Computed values

DFT (LDA) gives the ScCoC2 (100) surface in P4/nmm, no. 129 (5.0 Å film) (remark: doubtful: it includes the strain energy of another functional's geometry) a surface energy of 2.92 J m⁻².
DFT-PBEsol predicts that La2Pt3PdSn2 in P3m1 has a volume of 21.4 Å^3/atom.
MACE-MPA-0 (machine-learned potential) gives the Co2Cu2Al (10-11) surface in R-3m, no. 166 (8.8 Å film) a surface energy of 1.45 J m⁻².
PET-OMat-S (machine-learned potential) gives Cu2Co8Ni in C2/m, no. 12 a heat of formation of 0.07 eV atom⁻¹.
DFT-PBEsol predicts that the Nb8Pd (001) surface in Fmmm, no. 69 (13.7 Å film) has a mean density of states in a window of roughly ±0.2 eV centred on EF of 1.135 states/eV per atom.
DFT-PBEsol predicts that the (100) surface of NaBGeO4 in I-4 (9.6 Å film) has an IP of 6.36 eV.
PET-MAD-S 1.6+D3(BJ) (machine-learned potential) gives a nanosheet of RhSbSe4 in C2/m, no. 12 (1 layer) a cleaving energy of 0.39 J m⁻².
DFT-PBEsol gives a neutral Se-on-Hg antisite defect (Se_Hg) in Tl2HgSe2 in P21/c, no. 14 (30-atom cell, from the pure elements) a defect formation energy of 1.03 eV.
DFT-PBEsol gives the Ag2V3S6Se (10-10) surface in P-62m, no. 189 (9.4 Å film) a net magnetic moment μ of 0.07 μ_B/atom.
TPSS gives Ti4P5 in I4/m an optical reflectance for 589 nm light of 51.25 %, a 589 nm refractive index of 3.684, an extinction coefficient κ (λ = 589 nm) of 2.878, a 193 nm refractive index of 1.595 and an extinction coefficient κ (λ = 193 nm) of 2.035.
hybrid DFT (HSE06) predicts that a neutral Zn vacancy defect (Vac_Zn) in ordered Hg0.75Zn0.25Te in Amm2, no. 38 (32-atom cell) has a computed largest energy gap near the Fermi level of 0.498 eV and a computed HOMO-LUMO energy gap ΔEHL of 0.000 eV.
hybrid DFT (HSE06) gives CaPb4Se5 in I4/m, no. 87 a heat of formation of -0.93 eV atom⁻¹.
HSEsol gives the trirutile nickel tantalate (001) surface (18.0 Å film) a maximum site-projected spin moment of 1.751 μB.
DFT-PBEsol predicts that SrLa2ZrO6 in R3, no. 146 has an elastic Debye temperature θD of 378.4 K.
hybrid DFT (HSE06) predicts that a neutral Ni vacancy in PtNiSb4 in P2/m (24-atom cell, from the pure elements) (remark: doubtful: it includes the strain energy of another functional's geometry) has a defect formation energy of 2.36 eV.
DFT (r2SCAN) predicts that a neutral O self-interstitial (O_i) in Ga2MnWO8 in Cmmm, no. 65 (24-atom cell, from the pure elements) has a defect formation energy of 2.32 eV.